DFT results

[r2SCAN+rVV10] wurtzite-stannite Cu2ZnGeS4 [Pmn21]: density = 4.46 g/cm³, energy above competing phases = 6 meV/atom, cohesive energy = 3.84 eV/atom; vs expt.: density 4.37 g/cm³ (orthorhombic, experimental density)
[r2SCAN] BaAu2SiSe4 [I222]: lattice thermal conductivity along a at 300 K by the Boltzmann equation in r2SCAN = 1.35 W/(m K), lattice thermal conductivity along b at 300 K by the Boltzmann equation in r2SCAN = 0.38 W/(m K), lattice thermal conductivity along c at 300 K by the Boltzmann equation in r2SCAN = 0.87 W/(m K), free path beyond which half of the heat is carried at 300 K by the Boltzmann equation in r2SCAN = 9.8 nm, mean lattice thermal conductivity with one isotope of each element at 300 K by the Boltzmann equation in r2SCAN = 0.88 W/(m K), share of the heat-carrying phonons' scattering that is by four-phonon collisions at 300 K by the Boltzmann equation in r2SCAN = 14.5 %
[Meep, on r2SCAN] beta-diniobium nitride: wire-grid extinction ratio at 365 nm = 35.3 dB, wire-grid transmittance at 365 nm = 65 %
[r2SCAN] MnAl3 [I4/mmm]: volume = 14.3 Å³/atom